r2SCAN gives chalcopyrite copper aluminium diselenide a highest polar longitudinal frequency of 388 cm-1.
r2SCAN gives rhombohedral OZr₃ (R3̄c, No. 167) (at 600 K) (remark: metallic, and in good metals electrons carry most of the heat; by r2SCAN, their part is 13 W/(m K) at 300 K; the lattice part leaves out scattering by electrons, so may be too high) a lattice thermal conductivity of 8.2 W/(m K), an isotopically pure lattice thermal conductivity of 8.7 W/(m K), a lattice thermal conductivity in 100 nm grains of 6.4 W/(m K), a lattice thermal diffusivity of 3.7 mm²/s, an isochoric heat capacity of 2.23 MJ/(m³ K) and a heat capacity weighted anharmonic linewidth percent of frequency of 1.4.
r2SCAN predicts that tetragonal B₂Co₂Dy (I4/mmm, No. 139) has a highest mode slope of 3.6 cm-1/GPa, a highest mode Gruneisen parameter of 0.89, a least Gruneisen parameter of modes from 50 cm-1 of -0.29 and a bulk modulus of 151 GPa.
r2SCAN gives monoclinic BaBeFO₄P (Cc, No. 9) (at 600 K) a frequency below which heat is carried (50%) of 67 cm-1 and a frequency below which heat is carried (90%) of 550 cm-1.
r2SCAN+rVV10 and r2SCAN predicts that tetragonal ordered Mg₀.₅Zn₀.₅Se (P4̄m2, No. 115) has an electron Frohlich coupling of 0.538, an electron polaron binding of 19 meV, an electron polaron mass of 0.19 m_e, a hole Frohlich coupling of 1.29, a hole polaron binding of 46 meV and a hole polaron mass of 1.2 m_e.
r2SCAN gives tetragonal yttrium sulfide fluoride a highest phonon frequency of 440 cm-1, a highest longitudinal phonon frequency at gamma of 436 cm-1, a mean phonon frequency of 231 cm-1, a Debye temperature of the mean phonon frequency of 442 K, a widest phonon gap of 0 cm-1 and a zero point energy of 42.9 meV/atom.
HSE06 with spin–orbit coupling predicts that p-type carriers in tetragonal As₄CdGa₂Sn (I4̄2m, No. 121) has a highest power factor over relaxation time (300 K) of 7.8 ×10¹⁰ W/(m K² s), a highest power factor over relaxation time (600 K) of 28 ×10¹⁰ W/(m K² s) and a highest power factor over relaxation time (900 K) of 56 ×10¹⁰ W/(m K² s).
r2SCAN gives SrRu2B2 (I4/mmm) a root mean square Fermi speed of 0.30 ×10⁶ m/s, a coupling weighted logarithmic mean phonon energy of 21 meV, a coupling weighted root mean square phonon energy of 32 meV, a lambda times mean square phonon energy of 380 meV², a phonon energy below which half of lambda lies of 20 meV and a highest phonon energy of 88 meV.